Within harmonic transition-state theory on r²SCAN+rVV10//rev-vdW-DF2, the reaction Rh(MeCp)(chd)* → Rh(cyclo[C(CH2)CHCHCHCH])(chd)* + H* on Rh(211) precovered with 7.9 O per nm² (1.78 nm² cell, chd: 1,3-cyclohexadiene) (remark: the same calculation in rev-vdW-DF2 missed its lab check on clean surfaces' barriers; the layer rearranges into a higher form than its reference, and a lower one may exist; an adsorbate's ring lies on the surface, and has nearly left its metal; the slab's lower magnetic state isn't used; may be too fast, as any rise to the separated fragments isn't counted) is found to have a log10 k_fwd (s⁻¹) at 200 °C of 8.2, a log10 k_fwd (s⁻¹) at 300 °C of 9.0 and a log10 k_fwd (s⁻¹) at 400 °C of 9.6.